Simulation summary

Calculations on the reaction Al-O + H2O → Al-OH + H-O of one molecule with one Al-O bond in amorphous Al2O3 (at one 1.95 Å bond picked as typical, with the attacked Al bonded to 5 O, and the leaving O to 3 Al at angles of 98° and 121° to the bond) with transition-state theory on r2SCAN+rVV10 (remark: not checked against measurements; a learned potential made the glass; other bonds change too; includes the molecule's move from another atom, where it may react more easily; rough, as the saddle's unstable mode wasn't resolved; no tunnelling or back reaction) yield a log10 of the prefactor in s⁻¹ (including the zero-point term, 25 °C) of 13.5, a log10 of the prefactor in s⁻¹ (including the zero-point term, 400 °C) of 13.0 and a log10 of the prefactor in s⁻¹ (including the zero-point term, 900 °C) of 12.8.
Calculations on Al(C2H5)Cl(a) → Al(C2H5)(a) + Cl(a) on IrAl(110)-Al/Ir with harmonic transition-state theory on optB88-vdW//rev-vdW-DF2 (remark: the same calculation in rev-vdW-DF2 missed its lab check on barriers) yield a log10 of the forward rate constant in s⁻¹ (200 °C) of 10.2, a log10 of the forward rate constant in s⁻¹ (300 °C) of 10.6, a log10 of the forward rate constant in s⁻¹ (400 °C) of 11.0 and a log10 of the backward rate constant in s⁻¹ (300 °C, per site at unit coverages) of 12.1.
Calculations on slip by 1/6[11-2] on (111) in AlN (F-43m) (in the glide set) with LDA on r2SCAN geometries (remark: not checked against measurements) yield a unstable stacking fault energy (relaxed only along the normal) of 2295 mJ/m² and a fault energy after the whole slip (relaxed only along the normal) of -157 mJ/m².
Calculations on Lu-doped wurtzite AlN with Lu on 8.33% of cation sites ((0001)-oriented film at +3% biaxial strain, single Al44Lu4N48 special quasirandom structure) with r2SCAN+rVV10 yield an effective coordination number of Al of 4.0, a mean bond length of Al of 1.923 Å, an effective coordination number of Lu of 4.2, a mean bond length of Lu of 2.178 Å, an effective coordination number of N of 3.9 and a mean bond length of N of 1.932 Å.
Calculations on the Cu_i-Al_Si complex in low quartz (SiO2) (charge -1, spin 1/2, about C2 symmetry, nucleus: O with 1 Si at 1.60 Å, 1 Al at 1.75 Å and 1 Cu at 2.07 Å, 2.07 Å from the atom with the most spin, mean of 2 alike) with DD-PBE0 on HSE06 geometries (remark: this charge is never the stable one) yield an isotropic ¹⁷O hyperfine coupling a of -14.0 MHz, an axial ¹⁷O hyperfine coupling b (A∥ = a + 2b) of -1.86 MHz, a quadrupole coupling eQVzz/h of ¹⁷O of -3.72 MHz and a net spin on the atom (in its Voronoi cell) of 0.013 electrons.
With r2SCAN+rVV10//rev-vdW-DF2, we obtain for Ta(CH3)Cl(a) → TaCl(a) + CH3(a) at the Si-terminated TaSi2(10-12) surface (remark: the same calculation in rev-vdW-DF2 missed its lab check) an activation barrier from the adsorbed reactant of 0.61 eV.
With ωB97M-V/SMD//B3LYP-D4, we obtain for the second intermediate in the aqueous cleavage of the Si-N bond of Si(NH2)2F-NHSiH3 (a cluster model of silicon nitride) by acid hydrolysis with H3O⁺ (2 further explicit waters, etchant at 1 mol/L, associative path; at this point: adduct) a Si-N Wiberg bond order (bond to the leaving group) of 0.79, an intrinsic atomic orbital charge on the central Si of 1.85 e, an intrinsic atomic orbital charge on the leaving N of -1.19 e and a Si-O Wiberg bond order (new bond) of 0.77.
Calculations on an In atom (with a share of the trapped electrons; neighbours O at 2.12, 2.13 and 2.13 Å; nearest metal Zn at 2.58 Å; 3.79 Å from the defect) at an O vacancy holding one H (charge -1; as H on metal; the missing O was bonded to 1 Ga and 2 Zn; nearest metals Zn at 1.8 Å, Zn at 2.5 Å, Ga at 2.7 Å, Zn at 3.4 Å and Ga at 3.8 Å) in low-density a-InGaZnO4 model with ρ = 5.53 g·cm⁻³ with r2SCAN ΔSCF (remark: not checked against measurements; a learned potential made the glass; metals trap two of the electrons, and in HSE06 such forms are almost never as stable as charge +1; without the cell's charged background, about 0.2 eV higher per unit of positive charge) yield a core-level In 3d binding-energy shift (relative to its element's mean in the defect-free film) of -0.51 eV.
Calculations on the reaction AcOH → OAc* + H* (by O-H scission, with further changes of bonds; AcOH = acetic acid) on bare (001) face of TiSi2 in the C54 structure (Strukturbericht notation) (simulation cell cross-section 1.57 nm²) with r2SCAN+rVV10 (remark: other bonds change too; the slab has a lower form) yield a Bader charge of the reacting Ti atom at the transition state of 1.39 e, a Bader charge of the reacting O atom at the transition state of -1.11 e and a Bader charge of the reacting H atom at the transition state of 0.03 e.
With harmonic transition-state theory on RPBE//rev-vdW-DF2, we obtain for CH3CH2OH* dissociation to CH2CH2OH* + H* on Cl/Rh(111) with 6.0 Cl atoms/nm² (cell cross-section 1.01 nm^2) (remark: any barrier to entering the layer is left out) a log10 of the reaction probability per collision from the gas (300 °C, if the layer doesn't block it) of -15.8.
With GGA-PBEsol, we obtain for L12 Al3Sc (Pm-3m) (remark: not checked against measurements) a product ρλ of resistivity and mean free path (constant mean free path) of 13.1 ×10⁻¹⁶ Ω m².
With transition-state theory on rev-vdW-DF2//r2SCAN+rVV10, we obtain for HfCl4 adsorbed on a full inhibitor layer of trimethylamine (bound by NMe3 → C3H8N* + ½ H2; 3.2 per nm²) on pristine Ru(0001) (1.57 nm² periodic slab, gas held at 10 Pa) (remark: not checked against measurements; it binds more strongly between the inhibitors; rates may be too high at low temperature; with estimated vibrations) a log10 of the equilibrium fractional coverage by the intact molecule, ignoring reactions (250 °C) of -9.8.
With PBE0-D3(BJ) on r2SCAN+rVV10 geometries, we obtain for the reaction Si-O + H2 → Si-H + H-O of one molecule with one Si-O bond in BPSG (Si28B6P4O75 model, Si:B:P = 14:3:2) (for one representative 1.61 Å Si–O bond, attacked Si coordinated by 4 O, leaving O by 2 Si, Si–O–Si angle 137°) (remark: the glass is a bond-switching model) a computed gap of the cell at Γ (before the molecule comes) of 7.73 eV, a computed gap of the cell at Γ (with the molecule beside it, before it reacts) of 7.80 eV, a computed gap of the cell at Γ (at the transition state) of 7.31 eV and a computed gap of the cell at Γ (in the product) of 7.78 eV.
With HSE06-D3(BJ)//r2SCAN+rVV10, we obtain for the reaction Br* + H* → HBr(g) (recombinative desorption) at two top atoms that surface each other across a trough (Ge-Br and Ge-H) on H-terminated Si(110) except at the reaction site (periodic surface cell, 1.25 nm²) (remark: not checked against measurements) a reaction energy (to the separated products) of 2.67 eV.
Calculations on the gas-phase reaction SiMe3(OMe) + NH3 → SiMe2(NH2)(OMe) + CH4 with ωB97M-V//PBE0-D3(BJ) yield a reaction enthalpy at 298 K of -67.2 kJ/mol, a Gibbs energy of reaction at 298 K and 1 bar of -66 kJ/mol, a Gibbs energy of reaction at 500 K and 1 bar of -66 kJ/mol and a Gibbs energy of reaction at 700 K and 1 bar of -66 kJ/mol.
With PBE0-D3(BJ), we obtain for the gas-phase reaction Hf(CH3O)(MeCp)2(CH3) → Hf(HCHO)(MeCp)2 + CH4 (remark: the same calculation in ωB97M-V missed its lab check on main-group barriers) an activation enthalpy at 298 K (one step) of 145.4 kJ/mol and an activation entropy at 298 K and 1 bar (one step) of -31 J/(mol K).